Computed values

cadmium mercury zinc telluride (CdHg4ZnTe6) (Cm, monoclinic)
functional: Stillinger-Weber (force field)
minimum optical phonon frequency ω_min at the Γ point (imaginary modes negative): 42.25 cm-1

Cu3Au-type ZrIr3
functional: PET-OMat-S (machine-learned potential)
minimum optical phonon frequency ω_min at the Γ point (imaginary modes negative): 131.1 cm-1